r2SCAN gives monoclinic Zn2Ba2As2O (space group C2/m, no. 12) a root-mean-square displacement of Ba along one axis at 298 K of 0.104 Å, a root-mean-square displacement of Zn along one axis at 298 K of 0.101 Å, a root-mean-square displacement of As along one axis at 298 K of 0.093 Å and a root-mean-square displacement of O along one axis at 298 K of 0.109 Å.